Simulation summary

compound, space group, system, measured, functional, remark, result
SnSrSeO6, #149, -, -, r2SCAN meta-GGA, -, electron effective mass 0.49 mₑ
RhGaF6, #148, -, -, r2SCAN meta-GGA, without LO-TO splitting, highest optical phonon frequency at Γ 637 cm^-1
Bi2CuNi, #164, -, -, PET-OMat-S (machine-learned potential), without LO-TO splitting, highest optical phonon frequency at Γ 201 cm^-1
Ca4La3YZn4, Cm, -, -, GGA-PBEsol, doubtful: it relaxed to a cell whose proportions differ from the given one's by over 8%, isotropic aggregate VP 3.719 km/s; transverse sound velocity vt of the polycrystalline aggregate 2.201 km/s; θD from the mean sound velocity 237.8 K
Al2CuZr, #123, -, -, GGA-PBEsol, -, atomic volume 16.0 A^3/atom
ZnCoRhV, #119, P = 20 GPa, -, PET-MAD-S 1.6 (machine-learned potential), -, atomic volume 11.5 A^3/atom
Mg2CaP2O8, #148, -, -, DFT-LDA, -, electron effective mass 0.44 mₑ
TaLi2NaSSe3, #8, -, -, SG4, doubtful: it includes the strain energy of another functional's geometry, formation enthalpy -0.96 eV atom⁻¹
YBiO2S, P3m1, -, -, MACE-MPA-0+D3(BJ) (machine-learned potential), -, polycrystalline shear modulus in the Voigt-Reuss-Hill approximation 54.38 GPa; isotropic Young's modulus in the Voigt–Reuss–Hill (VRH) scheme 141.0 GPa; C11 172.3 GPa; C12 84.71 GPa; C13 87.08 GPa; C33 175.2 GPa
Ta2Nb3W, Cm, -, -, HSE06 hybrid DFT, -, electronic DOS in a window of about ±0.4 eV centered on the Fermi energy 0.984 states/eV per atom; highest Γ-point phonon frequency of the simulation cell 210.3 cm^-1
AgRuBa2C, #123, -, -, r2SCAN meta-GGA, -, formation enthalpy 0.06 eV atom⁻¹
NiPt4Co, #123, +0.75% [100] uniaxial strain, -, GGA-PBEsol, -, electronic DOS in a window of about ±0.2 eV centered on the Fermi energy 1.215 states/eV per atom; near-EF spin polarization -44.66 %; highest spin moment of any atom 2.002 μ_B; total energy per atom referenced to zero strain 0.841 meV/atom; tension-positive uniaxial stress 2.483 GPa
NbZrSi, #46, at the lattice parameters of ZrWSi, -, GGA-PBEsol, -, electronic DOS in a window of about ±0.2 eV centered on the Fermi energy 0.564 states/eV per atom; directionally averaged bare plasma frequency 3.954 eV; directionally averaged resistivity–mean free path product 13.54 10⁻¹⁶ Ω m²
BSiPN4, R3, +3% biaxial strain in the (10-10) plane, -, r2SCAN+D4, -, softest optical mode frequency at q = 0 (negative if unstable) 234.7 cm^-1; average high-frequency dielectric constant 3.602; mean long-wavelength refractive index 1.898
AlInSc2C, #123, -, -, GGA-PBEsol, without LO-TO splitting, highest optical phonon frequency at Γ 745 cm^-1
PtSrTeO6, #149, "biaxial ε∥ = -3%, (0001) plane", -, r2SCAN+D3(BJ), -, static εr 8.3
CuIrCa2C, #123, -, -, GGA-PBEsol, without LO-TO splitting, highest optical phonon frequency at Γ 839 cm^-1
Rh3NiMn2Sc2, #69, -, -, optB86b-vdW, -, calculated band gap Eg 0.00 eV
Ta3Si, Pm-3m, -, Ta3Si (P42/n): formation enthalpy -36.9 kcal/mol (298 K), rSCAN, doubtful: it includes the strain energy of another functional's geometry, formation enthalpy -0.18 eV atom⁻¹
Au2V, #71, -, -, HSE06 hybrid DFT, not the ground state; doubtful: it relaxed to a cell whose proportions differ from the given one's by over 8%, electronic DOS in a window of about ±0.2 eV centered on the Fermi energy 0.334 states/eV per atom; near-EF spin polarization -15.97 %; polycrystalline shear modulus in the Voigt-Reuss-Hill approximation 37.83 GPa; isotropic Young's modulus in the Voigt–Reuss–Hill (VRH) scheme 101.9 GPa; highest spin moment of any atom 2.544 μ_B; isotropic Poisson ratio (VRH) 0.347
In2AgNi2Pd, #65, -, -, r2SCAN meta-GGA, -, electronic DOS in a window of about ±0.2 eV centered on the Fermi energy 0.548 states/eV per atom
Al2Ga2P3N, #160, -, -, r2SCAN meta-GGA, -, direction-averaged hole mass mh (harmonic mean) 0.295 mₑ
L12 AlPt3, -, -2.25% [111] uniaxial strain, -, r2SCAN meta-GGA, -, electronic DOS in a window of about ±0.2 eV centered on the Fermi energy 0.634 states/eV per atom; ⟨vF⟩ 4.059 10⁵ m/s; total energy per atom referenced to zero strain 7.601 meV/atom; tension-positive uniaxial stress -7.425 GPa
Ga4In3PAs6, #8, -, -, HSE06 hybrid DFT, -, calculated band gap Eg 0.87 eV